Simulation summary

DD-RSH-CAM gives C₅H₁₀N₁₀O₂ (P1̄) a calculated smallest direct gap of 7.286 eV.
rev-vdW-DF2 predicts that PbTe (Cmcm) has a hole mass (harmonic mean over directions) of 0.173 m_e. Experimentally, PbTe (halite, Fm-3m) has a hole mass of 0.14 m_e (density-of-states).
r²SCAN+rVV10 gives MnSe2 (R-3m) a density of states within about 0.2 eV of the Fermi level of 0.294 states/eV per atom, a spin polarisation near the Fermi level of 81.47 % and a largest spin moment on one atom of 3.308 μB. As measured, MnSe2 (cubic, Pa-3) has an ordered moment of 5 μB (for Mn, 4.2 K).
PBEsol+SOC predicts that AmBi (R3̄m) has a density of states within about 0.4 eV of the Fermi level of 2.072 states/eV per atom, a largest spin moment on one atom of 6.056 μB and a largest orbital moment on one atom, in size of 1.005 μB.
SCAN0 gives Hg₃CdSe₂Te₂ (R3m) a calculated band gap of 0.5 eV.
PBEsol gives BaRu2SbP (I4mm) a density of states within about 0.2 eV of the Fermi level of 0.404 states/eV per atom, a shear modulus (Hill average) of 41.62 GPa, a Young's modulus (Hill average) of 106.2 GPa, an elastic constant C11 of 166.6 GPa, an elastic constant C12 of 77.31 GPa and an elastic constant C13 of 59.61 GPa.
r²SCAN predicts that MnRhCoGe (F4̄3m) (under uniaxial strain of -2% in the [111] direction) has a uniaxial stress, positive in tension of -6.295 GPa.
PET-OMat-S (machine-learned potential) predicts that La₄PdPS₂ (P2/m) (remark: without LO-TO splitting) has a highest zone-center phonon frequency of 258 cm⁻¹.
r²SCAN gives CuGePSe (R3m) (+1.5% equibiaxial strain in (101̄0)) a lattice constant c of 19.34 Å, a density of 4.948 g/cm³, a mean distance to the nearest neighbour of 2.295 Å, a shortest distance from Ge to its first shell of neighbours of 2.376 Å, a longest distance from Ge to its first shell of neighbours of 2.435 Å and a strain normal to the (10-10) plane of -1.419 %.
optB88-vdW predicts that ScPb2TaO6 (P4/mcc) has a calculated band gap of 2.2 eV.
PET-OMat-S (machine-learned potential) gives ZrTiV3Pt (R3m) a bulk modulus of 165 GPa.
LDA predicts that Ti₅Co₃ (P4/mmm) (pressure: 3 GPa) (remark: doubtful: the result may owe much to the strain of another method's geometry) has a spin polarisation near the Fermi level of -0.06 % and a largest spin moment on one atom of 0.240 μB.